crystal	system	theory	remark	infrared band strength per cell, summed over the two in-plane axes [km/mol]
alpha-cristobalite SiO2 (101) surface carrying 4.9 × 10¹⁴ single silanols/cm²	band of the Ge-O stretch of O bonded to Ge and Hf (mixed with the Hf-O stretch of O bonded to Ge and Hf; one mode per cell) at the reacting site after the step Ge-O-H* + HfCl4 → Ge-O-HfCl3* + HCl (earlier: GeCl4 binds at O-H and loses Cl as HCl, then H2O replaces the grafted group's Cl with OH, releasing HCl (three times)), 1.6 nm² cell	GGA-PBEsol	not checked against measurements; the product may have lower forms; rough, from few k-points	360